First-principles data

Q: What does DFT-LDA give for a neutral missing Zn atom (site 2 of 3) in Zn6Se5Te in P31m, No. 157 (periodic cell with 36 atoms)?
A: The total magnetic moment per cell is 0.000 μB and the maximum spin magnetic moment on a single atom is 0.000 μB.

Q: What does r²SCAN give for a substitutional Pb impurity at the Y site in orthorhombic LaYO3 (1 out of 8)?
A: The total magnetic moment per cell is 1 μB and the maximum spin magnetic moment on a single atom is 0.207 μB.

Q: What does GGA-PBEsol give for a substitutional Se impurity at the I site (next to 2 Ga, 3 K and 1 Na) in K2NaGaI4 in P2/m, No. 10 (x_Se = 6.25%)?
A: The total magnetic moment per cell is 1 μB.

Task: estimate the r²SCAN result for a substitutional Zn impurity at the Cu site (next to 8 Al, 5 Cu and 1 Ni) in CoNi2Cu2Al5 in P4mm, No. 99 (1 out of 8) (remark: doubtful).
Answer: total magnetic moment per cell 3.156 μB

Q: What does MS-PBEl give for a substitutional Co impurity at the Mg site in anti-bixbyite Mg3N2 (1 out of 24)?
A: The total magnetic moment per cell is 3 μB and the maximum spin magnetic moment on a single atom is 2.424 μB.

Task: estimate the mTASK result for a substitutional Re impurity at the Mg site in monoclinic MgWO4 (1 out of 4).
Answer: total magnetic moment per cell 1.002 μB and maximum spin magnetic moment on a single atom 1.962 μB

Task: estimate the GGA-PBEsol result for a substitutional Fe impurity at the Mg site (4-fold site) in Mg2Mo3O8 in P63mc, No. 186 (1 out of 4).
Answer: total magnetic moment per cell 4.041 μB

Q: What does GGA-PBEsol give for a substitutional W impurity at the Nb site in CsNbCl6 in R-3m, No. 166 (1 out of 4)?
A: The total magnetic moment per cell is 1 μB and the maximum spin magnetic moment on a single atom is 0.569 μB.

Task: estimate the GGA-PBEsol result for a substitutional Nb impurity at the Ti site in Cs2TiP2 in Ibam, No. 72 (1 out of 6).
Answer: total magnetic moment per cell 1 μB and maximum spin magnetic moment on a single atom 0.230 μB

Task: estimate the MS-PBEl result for a substitutional Cl impurity at the O site (site 11 of 14) in La2Si2O7 in P1, No. 1 (1 out of 28).
Answer: total magnetic moment per cell 1 μB and maximum spin magnetic moment on a single atom 0.328 μB

Task: estimate the HSE result for a substitutional Nb impurity at the Ge site in Cu2ZnGeTe4 in I-42m, No. 121 (1 out of 5).
Answer: total magnetic moment per cell 1 μB and maximum spin magnetic moment on a single atom 0.819 μB

Q: What does GGA-PBEsol give for a substitutional Ga impurity at the Sn site in RbSnBi in P63mc, No. 186 (1 out of 8) (remark: doubtful)?
A: The total magnetic moment per cell is 0.111 μB and the maximum spin magnetic moment on a single atom is 0.023 μB.

Q: What does r2SCAN+D4 give for a neutral interstitial H atom in Sr2TeBr2 in R-3m, No. 166 (periodic cell with 35 atoms)?
A: The total magnetic moment per cell is 1 μB and the maximum spin magnetic moment on a single atom is 0.341 μB.

Task: estimate the HSE result for S substituting for Cl in Fr2SiCl6 in Fm-3m (1 in 24).
Answer: total magnetic moment per cell 1 μB and maximum spin magnetic moment on a single atom 0.554 μB

Task: estimate the GGA-PBEsol result for Sn substituting for Mn in MnAl in Pm-3m (1 in 16) (remark: doubtful).
Answer: total magnetic moment per cell 25.39 μB

Q: What does GGA-PBEsol give for a substitutional Mn impurity at the In site (site 2 of 2) in InVO4-I (1 out of 4)?
A: The total magnetic moment per cell is 4 μB and the maximum spin magnetic moment on a single atom is 3.231 μB.